Relaxed structures from a DFT study of Te on Si's site at the perfect screw dislocation in Si (Fd-3m)

They can include metastable forms and reference structures, such as a clean host or a free molecule. Learned potentials proposed many of the starting structures, and made any amorphous part.

The defect in the dipole's cell (Si575Te), relaxed in r2SCAN:
576
Lattice="20.3435 -18.8596 1.9249 19.8426 18.8596 -1.9245 0 0 15.3992" pbc="T T T"
Si 28.893 9.821 -0.968
Si 13.284 8.963 -0.683
Si 26.657 9.086 -0.748
Si 24.405 6.019 -0.592
Si 13.279 6.608 -0.622
Si 15.502 9.775 -0.552
Si 22.188 9.863 -0.553
Si 24.412 13.014 -0.582
Si 17.758 5.885 -0.468
Si 19.973 6.699 -0.467
Si 19.968 9.053 -0.503
Si 15.503 12.132 -0.517
Si 22.186 12.217 -0.493
Si 17.72 12.938 -0.447
Si 17.785 3.532 -0.329
Si 17.7 15.293 -0.315
Si 19.911 16.11 -0.296
Si 15.737 0.366 -0.027
Si 39.059 0.39 0.006
Si 19.848 18.46 -0.048
Si 13.574 -0.454 0.052
Si 5.597 0.44 0.081
Si 28.823 0.555 0.286
Si 24.659 -3.508 0.417
Si 13.511 -2.812 0.363
Si 5.486 2.783 0.361
Si 34.524 3.472 0.376
Si 32.306 2.647 0.493
Si 11.325 -3.701 0.643
Si 26.877 -2.705 0.63
Si 7.719 3.503 0.613
Si 11.311 -6.019 0.715
Si 7.712 5.876 0.713
Si 30.023 6.683 0.823
Si 29.149 -9.049 0.936
Si 29.15 -6.688 0.868
Si 30.026 9.04 0.909
Si 9.058 -6.681 1.036
Si 9.928 9.004 0.988
Si 27.77 6.03 1.149
Si 9.928 6.642 1.06
Si 31.362 -5.908 1.199
Si 27.778 3.714 1.213
Si 12.162 9.755 1.2
Si 25.544 9.856 1.227
Si 31.357 -3.533 1.293
Si 14.408 5.845 1.348
Si 25.545 12.219 1.293
Si 6.766 -2.663 1.376
Si 12.204 2.675 1.353
Si 25.503 3.151 1.396
Si 16.628 6.651 1.435
Si 23.307 6.735 1.378
Si 16.623 9.007 1.388
Si 23.31 9.087 1.356
Si 18.842 9.814 1.425
Si 14.38 12.912 1.398
Si 4.546 -3.483 1.496
Si 33.585 -2.804 1.535
Si 14.423 3.487 1.493
Si 21.092 5.924 1.465
Si 18.836 12.169 1.472
Si 21.053 12.977 1.457
Si 10.288 -0.551 1.604
Si 18.907 2.746 1.629
Si 21.112 3.569 1.595
Si 21.027 15.329 1.6
Si 33.469 -0.46 1.809
Si 23.141 -0.461 1.912
Si 2.196 0.417 1.905
Si 12.408 0.352 1.886
Si 18.987 0.398 1.906
Si 35.694 0.361 1.906
Te 25.49 0.568 1.925
Si 16.783 -0.428 1.957
Si 6.678 -0.34 2.028
Si 19.155 -16.119 2.176
Si 21.367 -15.306 2.201
Si 21.292 -3.541 2.231
Si 16.84 -2.781 2.193
Si 21.347 -12.952 2.334
Si 19.095 -6.699 2.347
Si 14.627 -3.587 2.294
Si 23.526 -2.762 2.3
Si 35.65 2.704 2.255
Si 4.36 3.571 2.288
Si 16.879 -12.219 2.369
Si 23.566 -12.153 2.415
Si 16.876 -9.861 2.423
Si 19.1 -9.057 2.386
Si 14.638 -5.941 2.421
Si 21.317 -5.899 2.369
Si 14.655 -13.025 2.454
Si 23.568 -9.796 2.452
Si 25.799 -6.643 2.543
Si 10.159 -2.774 2.511
Si 31.133 3.46 2.523
Si 12.418 -9.086 2.616
Si 25.789 -8.996 2.596
Si 12.422 -6.738 2.627
Si 28.062 -3.549 2.642
Si 28.043 -5.905 2.746
Si 8.814 2.864 2.66
Si 31.139 5.832 2.675
Si 28.818 0.51 2.828
Si 8.712 0.558 2.934
Si 28.894 9.83 2.89
Si 7.937 -5.865 3.029
Si 32.51 -6.754 3.121
Si 28.877 2.828 3.068
Si 11.059 5.843 3.053
Si 26.659 6.721 3.138
Si 26.661 9.079 3.131
Si 7.949 -3.497 3.152
Si 30.262 -2.789 3.245
Si 11.063 3.477 3.188
Si 13.283 6.632 3.234
Si 13.277 8.994 3.174
Si 24.423 5.975 3.306
Si 19.965 9.043 3.347
Si 15.502 9.782 3.299
Si 22.185 9.851 3.3
Si 15.497 12.138 3.334
Si 24.408 13.003 3.257
Si 24.426 3.627 3.435
Si 17.75 5.875 3.382
Si 19.968 6.687 3.385
Si 22.184 12.206 3.355
Si 17.714 12.945 3.405
Si 34.713 -3.592 3.452
Si 3.395 -2.716 3.478
Si 15.562 2.699 3.473
Si 22.229 2.78 3.535
Si 17.775 3.52 3.519
Si 17.692 15.301 3.539
Si 36.923 -2.783 3.55
Si 19.903 16.113 3.559
Si 3.241 -0.376 3.819
Si 36.871 -0.43 3.78
Si 15.607 0.358 3.832
Si 39.077 0.387 3.83
Si 19.829 18.462 3.826
Si 13.383 -0.46 3.933
Si 26.972 -0.531 3.939
Si 20.086 -0.403 3.865
Si 5.407 0.435 3.9
Si 22.27 0.434 3.862
Si 32.497 0.351 3.859
Si 22.492 -16.094 4.1
Si 18.026 -15.345 4.133
Si 17.959 -3.57 4.134
Si 20.172 -2.755 4.123
Si 13.496 -2.804 4.211
Si 30.388 -0.574 4.168
Si 5.473 2.792 4.213
Si 34.506 3.485 4.238
Si 18.004 -12.988 4.273
Si 24.687 -12.936 4.342
Si 20.225 -12.182 4.269
Si 20.222 -9.825 4.314
Si 15.757 -6.729 4.334
Si 22.447 -6.668 4.32
Si 17.977 -5.925 4.265
Si 24.678 -3.517 4.297
Si 13.529 -12.251 4.425
Si 15.756 -9.087 4.363
Si 22.446 -9.025 4.363
Si 24.675 -5.877 4.431
Si 32.281 2.678 4.37
Si 26.912 -12.161 4.518
Si 13.535 -9.895 4.494
Si 26.915 -9.809 4.537
Si 11.263 -3.526 4.458
Si 26.937 -2.806 4.492
Si 7.658 3.678 4.501
Si 11.269 -5.901 4.552
Si 7.671 5.996 4.581
Si 29.157 -6.718 4.735
Si 30.013 6.643 4.669
Si 29.147 -9.07 4.791
Si 9.934 9.008 4.846
Si 30.018 9.009 4.752
Si 9.053 -6.666 4.896
Si 9.925 6.654 4.909
Si 31.405 -6.037 5.038
Si 27.797 5.877 5.013
Si 31.42 -3.718 5.111
Si 27.801 3.497 5.107
Si 12.161 9.767 5.08
Si 25.529 9.876 5.076
Si 25.531 12.23 5.146
Si 6.775 -2.696 5.197
Si 12.214 2.646 5.231
Si 14.406 5.831 5.196
Si 23.3 6.731 5.241
Si 16.623 9.003 5.237
Si 23.306 9.085 5.212
Si 4.552 -3.501 5.333
Si 25.576 2.762 5.325
Si 14.432 3.469 5.347
Si 21.088 5.914 5.317
Si 16.627 6.644 5.286
Si 18.844 9.812 5.273
Si 18.84 12.169 5.317
Si 14.383 12.912 5.258
Si 21.06 12.98 5.304
Si 33.599 -2.815 5.384
Si 21.11 3.557 5.448
Si 21.038 15.336 5.445
Si 8.692 0.527 5.455
Si 18.9 2.741 5.476
Si 33.662 -0.455 5.693
Si 6.572 -0.374 5.733
Si 18.962 0.39 5.739
Si 25.69 0.417 5.669
Si 16.776 -0.435 5.762
Si 23.463 -0.392 5.762
Si 2.194 0.416 5.803
Si 35.826 0.361 5.765
Si 12.304 0.321 5.88
Si 19.16 -16.124 6.02
Si 21.373 -15.316 6.046
Si 16.831 -2.785 6.034
Si 14.62 -3.596 6.138
Si 21.298 -3.537 6.08
Si 23.516 -2.73 6.14
Si 35.666 2.702 6.095
Si 4.357 3.569 6.144
Si 21.351 -12.961 6.182
Si 16.879 -12.213 6.221
Si 19.099 -9.053 6.238
Si 19.096 -6.697 6.2
Si 21.318 -5.893 6.217
Si 14.656 -13.018 6.315
Si 23.571 -12.163 6.265
Si 16.877 -9.856 6.275
Si 23.566 -9.809 6.303
Si 14.634 -5.951 6.262
Si 12.406 -9.094 6.437
Si 25.795 -9.04 6.444
Si 12.41 -6.735 6.429
Si 25.793 -6.685 6.393
Si 8.823 2.748 6.367
Si 31.114 3.474 6.418
Si 28.045 -3.601 6.506
Si 10.168 -2.885 6.504
Si 31.13 5.845 6.538
Si 28.029 -5.945 6.612
Si 30.366 -0.596 6.681
Si 28.89 9.811 6.732
Si 10.27 -0.58 6.783
Si 7.92 -5.862 6.888
Si 11.042 5.837 6.898
Si 26.648 6.721 6.937
Si 32.508 -6.739 7.022
Si 7.919 -3.497 7.03
Si 30.276 -2.907 6.962
Si 11.03 3.471 7.011
Si 13.284 8.961 7.02
Si 26.654 9.072 6.951
Si 28.906 2.747 7.06
Si 24.433 5.922 7.136
Si 13.278 6.606 7.079
Si 15.501 9.774 7.148
Si 24.411 13.015 7.117
Si 24.44 3.56 7.248
Si 17.758 5.88 7.234
Si 19.974 6.69 7.237
Si 19.969 9.047 7.197
Si 22.188 9.859 7.151
Si 15.503 12.131 7.184
Si 22.185 12.216 7.208
Si 34.711 -3.594 7.308
Si 3.414 -2.717 7.32
Si 15.579 2.706 7.332
Si 17.72 12.939 7.253
Si 36.919 -2.78 7.411
Si 22.23 2.765 7.384
Si 17.787 3.526 7.374
Si 17.7 15.294 7.385
Si 19.91 16.114 7.402
Si 32.397 0.314 7.571
Si 22.285 0.413 7.631
Si 3.37 -0.375 7.677
Si 20.081 -0.406 7.688
Si 26.668 -0.391 7.716
Si 36.872 -0.431 7.679
Si 15.736 0.364 7.675
Si 39.06 0.391 7.704
Si 19.849 18.464 7.651
Si 13.572 -0.455 7.752
Si 5.596 0.439 7.781
Si 22.487 -16.092 7.961
Si 18.034 -15.338 7.976
Si 17.949 -3.566 7.98
Si 20.161 -2.755 7.963
Si 28.782 0.527 7.982
Si 18.01 -12.984 8.119
Si 20.229 -12.181 8.114
Si 17.969 -5.922 8.113
Si 24.653 -3.518 8.123
Si 13.509 -2.814 8.062
Si 5.486 2.783 8.062
Si 34.52 3.47 8.078
Si 24.689 -12.936 8.203
Si 20.223 -9.826 8.161
Si 15.751 -9.083 8.214
Si 22.445 -9.026 8.21
Si 15.749 -6.726 8.185
Si 22.442 -6.669 8.166
Si 32.301 2.644 8.196
Si 13.52 -12.233 8.278
Si 13.522 -9.868 8.343
Si 24.666 -5.876 8.267
Si 11.323 -3.704 8.343
Si 26.874 -2.715 8.282
Si 7.719 3.501 8.315
Si 26.906 -12.143 8.419
Si 26.912 -9.795 8.419
Si 11.309 -6.023 8.415
Si 7.712 5.874 8.416
Si 30.012 6.669 8.529
Si 29.158 -6.714 8.593
Si 30.021 9.028 8.609
Si 29.152 -9.068 8.652
Si 9.056 -6.689 8.736
Si 9.93 8.998 8.7
Si 9.928 6.637 8.768
Si 31.368 -5.919 8.904
Si 27.743 3.683 8.922
Si 27.759 6.004 8.851
Si 12.163 9.753 8.904
Si 25.544 9.854 8.922
Si 31.366 -3.545 9
Si 14.407 5.843 9.048
Si 25.545 12.218 8.99
Si 6.766 -2.664 9.075
Si 12.204 2.673 9.053
Si 16.626 6.65 9.134
Si 23.318 6.715 9.071
Si 16.623 9.006 9.087
Si 23.314 9.073 9.051
Si 18.841 9.815 9.121
Si 14.382 12.911 9.1
Si 4.545 -3.483 9.195
Si 33.591 -2.807 9.239
Si 25.557 2.796 9.188
Si 14.422 3.486 9.192
Si 21.099 5.911 9.164
Si 18.836 12.17 9.17
Si 21.051 12.985 9.152
Si 10.288 -0.552 9.304
Si 18.911 2.739 9.33
Si 21.12 3.554 9.296
Si 21.026 15.334 9.298
Si 33.482 -0.461 9.513
Si 25.498 0.439 9.54
Si 23.337 -0.383 9.617
Si 2.197 0.419 9.604
Si 12.407 0.35 9.586
Si 18.99 0.389 9.606
Si 35.703 0.361 9.608
Si 16.785 -0.431 9.658
Si 6.677 -0.341 9.728
Si 19.154 -16.118 9.873
Si 21.366 -15.305 9.899
Si 21.286 -3.541 9.923
Si 16.838 -2.784 9.893
Si 21.347 -12.951 10.034
Si 19.092 -6.701 10.046
Si 14.626 -3.59 9.993
Si 23.496 -2.724 9.976
Si 35.655 2.705 9.953
Si 4.36 3.574 9.987
Si 16.879 -12.22 10.068
Si 23.566 -12.151 10.115
Si 16.875 -9.862 10.122
Si 19.098 -9.057 10.085
Si 14.636 -5.945 10.121
Si 21.312 -5.896 10.063
Si 14.655 -13.026 10.154
Si 23.567 -9.794 10.152
Si 25.795 -6.636 10.239
Si 10.159 -2.776 10.21
Si 31.151 3.482 10.238
Si 12.414 -9.091 10.315
Si 25.788 -8.991 10.296
Si 12.42 -6.743 10.327
Si 28.042 -3.503 10.325
Si 28.03 -5.873 10.437
Si 8.814 2.862 10.361
Si 31.151 5.848 10.379
Si 28.799 0.561 10.507
Si 8.712 0.556 10.634
Si 28.894 9.831 10.588
Si 7.937 -5.867 10.728
Si 32.513 -6.756 10.826
Si 28.902 2.869 10.764
Si 11.061 5.838 10.755
Si 26.656 6.728 10.832
Si 26.661 9.083 10.827
Si 7.95 -3.499 10.851
Si 30.254 -2.78 10.936
Si 11.063 3.474 10.889
Si 13.283 6.631 10.935
Si 13.279 8.993 10.875
Si 24.43 5.954 10.995
Si 19.965 9.046 11.041
Si 15.503 9.782 10.999
Si 22.182 9.863 10.982
Si 15.498 12.138 11.035
Si 22.182 12.215 11.046
Si 24.409 13.004 10.954
Si 24.443 3.6 11.103
Si 17.751 5.876 11.078
Si 19.968 6.69 11.075
Si 17.715 12.946 11.104
Si 34.715 -3.593 11.155
Si 3.395 -2.714 11.178
Si 15.56 2.698 11.172
Si 22.239 2.78 11.242
Si 17.772 3.519 11.213
Si 17.693 15.302 11.239
Si 36.925 -2.782 11.251
Si 19.904 16.115 11.259
Si 26.765 -0.336 11.419
Si 3.241 -0.375 11.519
Si 36.876 -0.429 11.481
Si 15.607 0.356 11.53
Si 22.293 0.43 11.526
Si 39.081 0.389 11.531
Si 19.83 18.463 11.527
Si 13.383 -0.462 11.633
Si 20.106 -0.397 11.561
Si 5.407 0.436 11.599
Si 32.5 0.356 11.553
Si 22.493 -16.092 11.799
Si 18.029 -15.342 11.832
Si 17.96 -3.567 11.834
Si 20.172 -2.749 11.817
Si 30.382 -0.553 11.824
Si 13.497 -2.805 11.912
Si 5.472 2.793 11.912
Si 34.52 3.49 11.938
Si 18.006 -12.986 11.972
Si 24.688 -12.933 12.042
Si 20.227 -12.179 11.968
Si 20.223 -9.821 12.013
Si 15.76 -6.725 12.034
Si 22.444 -6.658 12.014
Si 17.979 -5.923 11.964
Si 24.646 -3.487 11.964
Si 13.538 -12.241 12.124
Si 15.759 -9.082 12.063
Si 22.446 -9.018 12.062
Si 24.667 -5.851 12.118
Si 26.862 -2.657 12.103
Si 32.299 2.683 12.071
Si 26.912 -12.156 12.218
Si 13.54 -9.888 12.194
Si 26.913 -9.801 12.237
Si 11.264 -3.526 12.158
Si 7.658 3.68 12.2
Si 11.27 -5.901 12.251
Si 7.671 5.998 12.279
Si 29.147 -6.686 12.428
Si 30.02 6.656 12.369
Si 29.141 -9.047 12.489
Si 9.932 9.016 12.538
Si 30.021 9.019 12.452
Si 9.053 -6.666 12.594
Si 9.924 6.659 12.605
Si 31.401 -6.025 12.734
Si 27.8 5.903 12.709
Si 31.411 -3.705 12.808
Si 27.807 3.532 12.802
Si 12.16 9.773 12.777
Si 25.53 9.883 12.771
Si 25.533 12.234 12.844
Si 6.775 -2.696 12.895
Si 12.215 2.644 12.931
Si 14.408 5.831 12.896
Si 23.289 6.768 12.899
Si 16.625 9.004 12.936
Si 23.299 9.111 12.891
Si 4.553 -3.499 13.032
Si 25.57 2.824 13.026
Si 14.432 3.469 13.046
Si 21.085 5.931 13.008
Si 16.628 6.646 12.983
Si 18.845 9.814 12.97
Si 18.841 12.171 13.016
Si 14.382 12.915 12.956
Si 21.061 12.981 13.001
Si 33.596 -2.812 13.083
Si 21.099 3.576 13.131
Si 21.039 15.336 13.144
Si 8.693 0.528 13.155
Si 18.895 2.748 13.171
Si 25.674 0.486 13.349
Si 33.663 -0.453 13.387
Si 6.573 -0.373 13.432
Si 18.964 0.397 13.424
Si 16.779 -0.432 13.459
Si 23.467 -0.371 13.454
Si 2.196 0.417 13.504
Si 35.827 0.364 13.464
Si 12.305 0.321 13.58
Si 19.164 -16.121 13.719
Si 21.376 -15.313 13.746
Si 16.835 -2.782 13.734
Si 14.623 -3.593 13.839
Si 21.301 -3.525 13.778
Si 23.518 -2.711 13.836
Si 35.675 2.704 13.795
Si 4.357 3.572 13.843
Si 21.353 -12.957 13.882
Si 16.884 -12.209 13.921
Si 19.103 -9.048 13.938
Si 19.1 -6.691 13.899
Si 21.322 -5.883 13.917
Si 14.662 -13.013 14.014
Si 23.573 -12.156 13.964
Si 16.88 -9.852 13.974
Si 23.568 -9.799 14.001
Si 14.637 -5.948 13.962
Si 12.41 -9.087 14.137
Si 25.796 -9.02 14.139
Si 12.413 -6.73 14.128
Si 25.791 -6.657 14.082
Si 8.823 2.749 14.066
Si 31.128 3.48 14.111
Si 28.004 -3.494 14.161
Si 10.169 -2.883 14.204
Si 31.137 5.851 14.234
Si 28.012 -5.868 14.286
Si 30.364 -0.583 14.341
Si 10.27 -0.579 14.483
Si 7.921 -5.859 14.586
Si 11.043 5.839 14.593
Si 26.65 6.739 14.634
Si 32.504 -6.732 14.718
Si 7.92 -3.495 14.729
Si 30.259 -2.886 14.651
Si 28.915 2.762 14.744
Si 11.03 3.472 14.709
Si 24.378 3.688 14.86
Si 34.709 -3.591 15.007
Si 3.415 -2.717 15.019
Si 15.579 2.708 15.032
Si 36.918 -2.78 15.111
Si 22.211 2.8 15.071
Si 26.749 -0.415 15.309
Si 32.393 0.322 15.257
Si 22.271 0.444 15.298
Si 3.371 -0.375 15.377
Si 20.071 -0.394 15.382
Si 36.87 -0.431 15.379
Si 22.487 -16.09 15.66
Si 18.041 -15.336 15.677
Si 17.956 -3.56 15.683
Si 20.171 -2.745 15.665
Si 18.013 -12.982 15.82
Si 20.232 -12.178 15.814
Si 17.974 -5.917 15.814
Si 24.69 -12.933 15.901
Si 20.226 -9.822 15.861
Si 15.755 -9.08 15.914
Si 22.449 -9.02 15.911
Si 15.753 -6.722 15.885
Si 22.447 -6.661 15.866
Si 13.526 -12.229 15.976
Si 13.526 -9.864 16.042
Si 24.673 -5.868 15.971
Si 26.906 -12.136 16.115
Si 26.912 -9.787 16.113
